| Formula | System | Method | Remark | ΔE_uptake of the ligand [eV] |
|---|---|---|---|---|
| HfO2(-111) (monoclinic, fluorinated surface, 18.3 F/nm²) | reaction Hf* + CO(g) → Hf(CO)* at a top Hf atom (originally bonded to already come out onto the surface, 6.3 Å from its site, and has 6 F), restructured surface, 1.31 nm² supercell | rev-vdW-DF2//r²SCAN+rVV10 | not checked against measurements; a state may be metastable; the surface has many rebuilt forms, and lower ones may exist; the surface is metastable, as it has a lower form | -0.02 |
| α-Al2O3(0001) slab with a fluorinated surface holding 10.2 F per nm² | reaction Al(C2H5)2* + F* + Zn(C2H5)2(g) → Al(C2H5)3* + ZnF(C2H5)(g) at a top Al atom (originally bonded to 3 F and 3 O), restructured surface, 1.37 nm² supercell | RPBE//r²SCAN+rVV10 | not checked against measurements; a state may be metastable; the starting site has a lower form; the surface has many rebuilt forms, and lower ones may exist | 1.45 |
| ZrO2(-111) (monoclinic, fluorinated surface, 18.0 F/nm²) | reaction Zr* + THF(g) → Zr(THF)* at a top Zr atom (originally bonded to already come out onto the surface, 6.4 Å from its site, and has 6 F), restructured surface, 1.33 nm² supercell | r²SCAN+rVV10 | not checked against measurements; includes a rearrangement of the surface; the surface has many rebuilt forms, and lower ones may exist; the surface is metastable, as it has a lower form | -1.59 |
| ZrO2(-111) (monoclinic, fluorinated surface, 18.0 F/nm²) | reaction Zr(acac)* + F* + Sn(acac)2(g) → Zr(acac)2* + SnF(acac)(g) at a top Zr atom (originally bonded to already come out onto the surface, 6.4 Å from its site, and has 6 F), restructured surface, 1.33 nm² supercell | rev-vdW-DF2//r²SCAN+rVV10 | not checked against measurements; crowded by its periodic images; includes a rearrangement of the surface; the surface has many rebuilt forms, and lower ones may exist; the surface is metastable, as it has a lower form | -0.78 |
| (100) HfF4 surface | reaction Hf* + F* + SiCl4(g) → HfCl* + SiFCl3(g) at a top Hf atom (originally bonded to 6 F), 1.52 nm² slab cell | RPBE//r²SCAN+rVV10 | not checked against measurements | -0.11 |
| amorphous SiO2 with 4.1 F/nm² | reaction Si* + F* + SiCl4(g) → SiCl* + SiFCl3(g) at a top Si atom (originally bonded to 3 O and 1 F), 1.45 nm² slab cell | ωB97M-V//r²SCAN+rVV10 | not checked against measurements; one patch of a glass that a learned potential made | 0.02 |
| (100) HfF4 surface | reaction Hf(CH3)3* + F* + CH4(g) → Hf(CH3)4* + HF(g) at a top Hf atom (originally bonded to 6 F), 1.52 nm² slab cell | rev-vdW-DF2//r²SCAN+rVV10 | not checked against measurements | 2.94 |
| AlF3 in amorphous form | reaction Al* + F* + HI(g) → AlI* + HF(g) at a top Al atom (originally bonded to 5 F), 1.39 nm² slab cell | ωB97M-V//r²SCAN+rVV10 | not checked against measurements; one site of one small amorphous model | 0.46 |
| fluorinated anatase TiO2(101), with 10.3 F per nm² | reaction Ti(CH3)3* + F* + CH4(g) → Ti(CH3)4* + HF(g) at a top Ti atom (originally bonded to 4 O and 2 F), 1.16 nm² cell | r²SCAN+rVV10 | not checked against measurements; a state may be metastable | 2.58 |
| AlOF in amorphous form | reaction Al* + pyridine(g) → Al(py)* (py = pyridine) at a top Al atom (originally bonded to 4 F and 2 O), restructured surface, 1.39 nm² supercell | RPBE//r²SCAN+rVV10 | not checked against measurements; a state may be metastable; one site of one small amorphous model | -0.29 |
| bixbyite-structure Y2O3(111) fluorinated to 3.1 F per nm² | reaction Y(CH3)2* + F* + CH4(g) → Y(CH3)3* + HF(g) at a top Y atom (originally bonded to 3 O and 3 F), 1.94 nm² slab cell | HSE06-D3(BJ)//r²SCAN+rVV10 | not checked against measurements; a state may be metastable | 2.94 |
| (0001) LaF3 surface | reaction La(CH3COO)* + F* + CH3COOH(g) → La(CH3COO)2* + HF(g) at a top La atom (originally bonded to 9 F), 1.33 nm² slab cell | HSE06-D3(BJ)//r²SCAN+rVV10 | not checked against measurements | -0.24 |